Computed values

Compound, Space group, Case, Functional, Result
ordered Cd₀.₄Zn₀.₆S₀.₂Se₀.₈, R3m, biaxially strained by -3% in the (11-20) plane, Stillinger-Weber (force field), lowest optical phonon at the zone centre (negative if imaginary) 43.93 cm⁻¹
Mn₂N (dimanganese nitride), P6₃/mmc, 6 GPa, HISS, lowest optical phonon at the zone centre (negative if imaginary) 150.1 cm⁻¹
BiGaF₆, R-3, biaxially strained by -0.5% in the (11-20) plane, PBEsol, lowest optical phonon at the zone centre (negative if imaginary) 103.5 cm⁻¹
Ca₂Sc₂O₅, C2/m, -, r2SCAN, lowest optical phonon at the zone centre (negative if imaginary) 156.8 cm⁻¹; mean electronic relative permittivity 3.910; long-wavelength refractive index (mean over directions) 1.977
Na₂ZnSnSTe₃, Cm, fixed Ag₂ZnSnSTe₃ cell, PBEsol, lowest optical phonon at the zone centre (negative if imaginary) 11.49 cm⁻¹
NaBiF₆ (sodium hexafluorobismuthate), P312, -, HSE06, lowest optical phonon at the zone centre (negative if imaginary) 71.88 cm⁻¹
BeZn2Se3, P3m1, -, PBEsol, lowest optical phonon at the zone centre (negative if imaginary) 49.89 cm⁻¹; mean lattice thermal conductivity at 300 K 16.83 W/(m K); lattice thermal conductivity across the c axis at 300 K 17.88 W/(m K); lattice thermal conductivity along the c axis at 300 K 14.73 W/(m K); mean lattice thermal conductivity at 300 K with a single isotope of each element 17.85 W/(m K)
NaCaLaBr6, P3, -, HSE06, lowest optical phonon at the zone centre (negative if imaginary) 50.00 cm⁻¹
Sc₂ZrN₃, I4/mmm, -, PBEsol, lowest optical phonon at the zone centre (negative if imaginary) 206.2 cm⁻¹
V₃In, Pm-3n, -, PBEsol, lowest optical phonon at the zone centre (negative if imaginary) 78.15 cm⁻¹
ScGa₄AlAs₆, P3m1, fixed ScGa₄AlP₆ cell, r2SCAN, lowest optical phonon at the zone centre (negative if imaginary) -29.05 cm⁻¹; mean electronic relative permittivity 9.940; long-wavelength refractive index (mean over directions) 3.153
Sc2Co3Pt, R-3m, -, SevenNet-l3i5 (machine-learned potential), lowest optical phonon at the zone centre (negative if imaginary) 55.84 cm⁻¹